Simulation summary

- Ce5Y3N8 (R-3m): r2SCAN formation enthalpy -1.8 eV per atom
- Sc2CuSi (P2_1/m, no. 11): r2SCAN formation enthalpy -0.6 eV per atom
- C2H8NO6P (P21/c): r2SCAN+rVV10 formation enthalpy -1.1 eV per atom
- Cs2ReI2Br4 (I4/mmm, no. 139): r2SCAN+rVV10 formation enthalpy -1.1 eV per atom
- FeBrCl2 (Imma): r2SCAN+U+rVV10 formation enthalpy -0.9 eV per atom
- La5Co2 (C2/c, no. 15): r2SCAN formation enthalpy 0.0 eV per atom
- C32H18F20O6U (P-1): r2SCAN+rVV10 formation enthalpy -0.8 eV per atom
- NbV2Al4 (I4/mmm, no. 139): r2SCAN formation enthalpy -0.4 eV per atom
- RbAgMoO4 (P2_1/m, no. 11): r2SCAN formation enthalpy -1.8 eV per atom
- Li2USe3 (Cmmm, no. 65): r2SCAN formation enthalpy -1.5 eV per atom
- Rb3PuNb2O8 (P-3m1, no. 164): r2SCAN formation enthalpy -2.7 eV per atom
- Zr2TiNi3PdAs4 (Pm, no. 6): r2SCAN formation enthalpy -0.8 eV per atom
- Hf3Co2Pd2As4 (Pm): r2SCAN formation enthalpy -0.7 eV per atom
- EuAl2As2O7 (R32): r2SCAN formation enthalpy -2.5 eV per atom
- Hf3Zr2As2 (C2/m, no. 12): r2SCAN formation enthalpy -0.8 eV per atom
- HfMnNi6 (P6_3/mmc, no. 194): r2SCAN formation enthalpy -0.3 eV per atom
- ordered LaNiSb0.5As0.5 (P-6m2, no. 187): r2SCAN formation enthalpy -1.1 eV per atom
- NbFeB3 (Cmcm): r2SCAN formation enthalpy -0.5 eV per atom
- Zr6VAs2 (P-62m, no. 189): r2SCAN formation enthalpy -0.7 eV per atom
- Rh4IrGa5 (P4/mmm, no. 123): r2SCAN formation enthalpy -0.7 eV per atom
- Ti2MnGa (P4/mmm, no. 123): r2SCAN formation enthalpy -0.4 eV per atom
- LiUSn2S5 (Cmc2_1, no. 36): r2SCAN+rVV10 formation enthalpy -1.0 eV per atom
- YHfN2 (R-3m, no. 166): r2SCAN formation enthalpy -2.0 eV per atom
- TlCuPdF5 (Imma, no. 74): r2SCAN+U formation enthalpy -1.7 eV per atom